Calculated properties

crystal, symmetry, case, functional, remark, surface energy σ [J m⁻²], measured
rock salt zirconium nitride (001) surface, -, slab thickness = 4.6 Å, PET-OMat-S (machine-learned potential), -, 1.24, -
D022 NbGa3 (100) surface, -, slab thickness = 5.7 Å, DFT (PBE), -, 1.55, -
GaAl2PAs2, Imm2, "(010) surface, 12.0 Å film", SCAN, doubtful: it includes the strain energy of another functional's geometry, 0.90, -
thallium iodide (001) surface, Fm-3m, slab thickness = 10.7 Å, DFT (LDA), doubtful: it includes the strain energy of another functional's geometry, 0.14, -
NiCuAl2 (110) surface, P4/mmm, slab thickness = 4.1 Å, PET-OMat-S (machine-learned potential), -, 1.28, -
ordered Hf0.5Ti0.5O2 (010) surface, Pc, slab thickness = 15.0 Å, CHGNet 0.3.0 (machine-learned potential), -, 1.08, -
rock salt niobium carbide (110) surface, Fm-3m, slab thickness = 7.9 Å, MEAM (force field), -, 2.69, NbC (Fm-3m): mean surface energy 2.35 J/m²
RuNiGe2 (100) surface, P2_1, slab thickness = 9.5 Å, DFT (PBE), -, 1.39, -
VNbC2 (110) surface, P4/mmm, slab thickness = 8.7 Å, DFT (PBEsol), doubtful: it includes the strain energy of another functional's geometry, 1.53, -
L12 LiAl3 (111) surface, -, slab thickness = 16.3 Å, DFT (PBE), -, 0.81, -
ScNbSi4 (010) surface, Amm2, slab thickness = 3.6 Å, DFT (LDA), doubtful: it includes the strain energy of another functional's geometry, 2.08, -
TiTa2N3 (001) surface, I4/mmm, slab thickness = 6.5 Å, DFT (PBEsol), -, 1.41, -
rock-salt SnSe, Fm-3m, "(001) surface, 17.8 Å film", PET-MAD-S 1.6 (machine-learned potential), -, 0.11, -
WGe2, I4/mmm, "(110) surface, 11.7 Å film", PET-OMAD-S (machine-learned potential), -, 1.66, -
NbSiC2 (10-10) surface, P6_3mc, slab thickness = 11.0 Å, DFT (PBE), doubtful: it includes the strain energy of another functional's geometry, 1.46, -
Ga2NAs, R3m, "(11-20) surface, 3.6 Å film", DFT (PBE), -, 0.12, -
ordered K0.5Rb0.5Au (110) surface, Fm-3m, slab thickness = 8.7 Å, DFT (PBE), -, 0.16, -
Ti4CN (100) surface, Cmmm, slab thickness = 10.6 Å, PET-MAD-S 1.6 (machine-learned potential), -, 2.69, -
ZrTi2N2O (110) surface, I4mm, slab thickness = 4.4 Å, DFT (PBEsol), -, 1.28, -
arsenopyrite iron arsenic sulfide (010) surface, -, slab thickness = 8.4 Å, DFT (PBE), doubtful: it includes the strain energy of another functional's geometry, 1.18, -
titanium monosilicide (010) surface, Cmmm, slab thickness = 8.4 Å, DFT (PBEsol), doubtful: it includes the strain energy of another functional's geometry, 1.50, -
SiWN2 (11-20) surface, P3m1, slab thickness = 8.7 Å, DFT (PBE), -, 1.75, -
wurtzite magnesium telluride (11-20) surface, P6_3mc, slab thickness = 13.8 Å, PET-OMAD-S+D3(BJ) (machine-learned potential), -, 0.51, -
ordered Ga0.2Al0.8P (100) surface, Imm2, slab thickness = 3.9 Å, DFT (PBE), -, 0.69, -